Computed values

Task: estimate the DFT (r2SCAN) result for a Pb-for-Ag substitution in AgAlSe2 [#115] (1 in 8).
Answer: cell length a 3.931 angstrom, unit-cell parameter c 6.517 angstrom, average distance from the impurity site to the 4 nearest atoms 2.934 angstrom and relative change in volume per atom 2.418 %

Q: What does DFT (r2SCAN) give for MnPt8 [#139]?
A: The cell length a is 8.331 angstrom and the unit-cell parameter c is 3.926 angstrom.

Q: What does hybrid DFT (HSE06) give for ZrGe2N4 [#9]?
A: The cell length a is 6.427 angstrom, the b lattice parameter is 9.951 angstrom and the unit-cell parameter c is 5.874 angstrom.

Q: What does r²SCAN+rVV10 give for Ni substituting for As in BiAsSe3 [R3m] (1 in 7) (remark: doubtful: the cells may differ in a second way, such as a distortion that only some of them made, so their differences needn't come from the stated change)?
A: The cell length a is 3.962 angstrom, the unit-cell parameter c is 28.78 angstrom, the average distance from the impurity site to the 6 nearest atoms is 2.589 angstrom and the relative change in volume per atom is 0.550 %.

Q: What does DFT (r2SCAN) give for La4Pd3Ag [#25]?
A: The cell length a is 4.005 angstrom, the b lattice parameter is 4.767 angstrom and the unit-cell parameter c is 11.07 angstrom.

Task: estimate the DFT (r2SCAN) result for BeCu2SnSe4 [#82].
Answer: cell length a 5.598 angstrom and unit-cell parameter c 11.01 angstrom

Q: What does DFT (PBEsol) give for Pt8Cu [#139]?
A: The cell length a is 8.240 angstrom and the unit-cell parameter c is 3.888 angstrom.

Task: estimate the r²SCAN+D3(BJ) result for a Zn-for-In substitution in InAlSe3 [#9] (1 in 6).
Answer: cell length a 3.899 angstrom, b lattice parameter 19.93 angstrom, unit-cell parameter c 6.428 angstrom, average distance from the impurity site to the 6 nearest atoms 2.667 angstrom and relative change in volume per atom -2.483 %

Q: What does r²SCAN+D3(BJ) give for an As-for-Se substitution (site 3 of 3) in ordered GeS0.5Se1.5 [#8] (8.33% As)?
A: The cell length a is 10.95 angstrom, the b lattice parameter is 6.065 angstrom, the unit-cell parameter c is 6.042 angstrom, the average distance from the impurity site to the 2 nearest atoms is 2.431 angstrom and the relative change in volume per atom is -0.731 %.

Task: estimate the DFT (r2SCAN) result for Nb3AsS6 [#11].
Answer: cell length a 10.38 angstrom, b lattice parameter 3.440 angstrom, unit-cell parameter c 11.05 angstrom, theoretical density 4.862 g/cm^3, average nearest-neighbor distance 2.427 angstrom and conventional unit cell angle β 109.1 degrees

Q: What does DFT (r2SCAN) give for a B-for-Ge substitution (site 1 of 3) in triclinic CaGe2O5 (1 in 8)?
A: The cell length a is 5.673 angstrom, the b lattice parameter is 5.389 angstrom, the unit-cell parameter c is 6.623 angstrom and the relative change in volume per atom is -1.645 %.

Task: estimate the DFT (r2SCAN) result for a Bi-for-Sc substitution in CrB-type ScSi (7.14% Bi).
Answer: cell length a 4.030 angstrom, b lattice parameter 9.978 angstrom, unit-cell parameter c 3.681 angstrom, average distance from the impurity site to the 7 nearest atoms 3.022 angstrom and relative change in volume per atom 2.340 %

Q: What does DFT (PBEsol) give for a Lu-for-Y substitution in YPt2Ni3 [#191] (1 in 6)?
A: The cell length a is 5.005 angstrom, the unit-cell parameter c is 4.133 angstrom, the average distance from the impurity site to the 18 nearest atoms is 3.118 angstrom and the relative change in volume per atom is -0.284 %.

Task: estimate the r²SCAN+rVV10 result for a Pd-for-Rh substitution in RhTeBr [#156] (1 in 9).
Answer: cell length a 3.744 angstrom, unit-cell parameter c 6.192 angstrom, average distance from the impurity site to the 6 nearest atoms 2.685 angstrom and relative change in volume per atom -0.576 %

Task: estimate the DFT (r2SCAN) result for PdAuSn [I4mm].
Answer: cell length a 3.603 angstrom, unit-cell parameter c 8.445 angstrom, theoretical density 12.79 g/cm^3, average nearest-neighbor distance 2.793 angstrom and shortest interatomic contact 2.775 angstrom

Task: estimate the DFT (r2SCAN) result for La4Hf3 [#139].
Answer: cell length a 3.331 angstrom, unit-cell parameter c 37.75 angstrom, theoretical density 8.653 g/cm^3, average nearest-neighbor distance 3.260 angstrom and La–neighbour distance averaged over the 12 closest atoms 3.620 angstrom